Simulation summary

| Crystal | System | Functional | Remark | Result |
|---|---|---|---|---|
| bare amorphous HfO2 | etch step *HfF + HF(g) → *HfF-F + H (on 1 O) (HF splitting its H-F bond; once the site has reacted with 1 HF), 1.19 nm² cell | transition-state theory on rev-vdW-DF2//r²SCAN+rVV10 | not checked against measurements; one patch of a glass that a learned potential made | log10 of the rate of crossing the barrier in s⁻¹ (from the gas at 1 Torr, per free site, 25 °C) 4.4; log10 of the rate of crossing the barrier in s⁻¹ (from the gas at 1 Torr, per free site, 250 °C) 3.5; log10 of the rate of crossing the barrier in s⁻¹ (from the gas at 1 Torr, per free site, 600 °C) 3.2; log10 of the rate constant of crossing the barrier in s⁻¹ (from the adsorbed state, 25 °C) 6.6; log10 of the rate constant of crossing the barrier in s⁻¹ (from the adsorbed state, 250 °C) 8.9; log10 of the rate constant of crossing the barrier in s⁻¹ (from the adsorbed state, 600 °C) 10.1 |
| elementary step H* + Ta(CH₃CH(CH₂)CH₃)(CH₃)₃Cl* → CH₃CH(CH₃)CH₃* + Ta(CH₃)₃Cl* on Al₃Ta(110) (Al termination) | - | rev-vdW-DF2 | this method puts whole depositions too far uphill | reaction energy (each species adsorbed separately) -1.73 eV |
| 4H-SiC | yttrium replacing silicon, 4H polytype, quasi-cubic (k) Si site, charge -1, no free-carrier scattering, 1e20 defects/cm³ | HSE06 (partly with r²SCAN force constants) + T-matrix and Boltzmann transport | the same calculation in r2SCAN missed its lab check on dopants that give free carriers; the defect's scattering is probably a little low; from a small supercell, whose images affect the defect strongly | mean phonon-defect scattering rate (2 THz) 1.6 ns⁻¹; mean phonon-defect scattering rate (3 THz) 33 ns⁻¹; mean phonon-defect scattering rate (4 THz) 770 ns⁻¹; mean phonon-defect scattering rate (6 THz) 84 ns⁻¹; mean phonon-defect scattering rate (8 THz) 91 ns⁻¹; mean phonon-defect scattering rate (12 THz) 82 ns⁻¹ |
| glassy In₂O₃ | O atom (neighbours In at 2.08 Å (which has 5 O), In at 2.11 Å (5 O), In at 2.19 Å (6 O)), defect-free, quenched sample 2, 1 eV broadening, energy scale calibrated to ZnO's measured peak | LAK with a full core hole on r²SCAN geometries | such values missed their lab check; a learned potential made the glass | onset of the O K-edge absorption (where the cross-section reaches 0.25 Mb) 530.86 eV; centroid of the O K-edge absorption (over 528 to 548 eV) 538.25 eV; peak energy of the O K-edge absorption (1st of 5 peaks) 532.7 eV; peak energy of the O K-edge absorption (2nd of 5 peaks) 535.0 eV; peak energy of the O K-edge absorption (3rd of 5 peaks) 536.7 eV; peak energy of the O K-edge absorption (4th of 5 peaks) 545.0 eV |
| wet-etch step in which aqueous OH⁻ breaks the Si-Sn bond of the SiGeSn cluster model Si(OH)₃-SnH₃ | 3 further explicit waters, etchant at 1 mol/L, associative path | ωB97M-V/SMD//B3LYP-D4 | this method missed its lab check | Gibbs energy of the reactant complex relative to the separated reactants (25 °C) -16.1 kJ/mol; Gibbs energy of the first transition state relative to the separated reactants (Si-O forms and H transfer, 25 °C) 33.9 kJ/mol; Gibbs energy of the first intermediate relative to the separated reactants (adduct, 25 °C) 5.0 kJ/mol; Gibbs energy of the second transition state relative to the separated reactants (Si-Sn breaks, 25 °C) 22.9 kJ/mol; Gibbs energy of the second intermediate relative to the separated reactants (with the bond broken and a new group on the center, 25 °C) -82.6 kJ/mol; Gibbs energy of the third transition state relative to the separated reactants (H transfer, 25 °C) -36.2 kJ/mol |
| a-InGaZnO₄ (cooling rate 3 K/ps) | Zn atom (bonded to 5 O; 3.77 Å from the defect) at an O vacancy holding one H (charge -1; as H on metal; the missing O was bonded to 3 In; nearest metals In at 1.6 Å, In at 2.1 Å, In at 2.2 Å, Ga at 2.9 Å and Ga at 3.5 Å) | HSE06 on r²SCAN geometries | such values missed their lab check; a learned potential made the glass; metals trap two of the electrons, and in HSE06 such forms are almost never as stable as charge +1 | quadrupole coupling C_Q of ⁶⁷Zn 21.5 MHz |
| gas-phase reaction Te(NEt2)2 → Te(NHEt)(NEt2) + C2H4 | - | CCSD(T)//PBE0-D3(BJ) | not checked against measurements | reaction enthalpy at 298 K 74.8 kJ/mol |
| baddeleyite-type (P21/c) ZrO₂ with 12.5% Mo substitution and 6.25% charge-compensating vacancies, both as a share of cation sites | stress-free, one quasi-random Zr26Mo4O64 cell | DFT (LDA) | not checked against measurements | shortest edge of the pseudocubic cell 5.043 Å; middle edge of the pseudocubic cell 5.149 Å; longest edge of the pseudocubic cell 5.250 Å |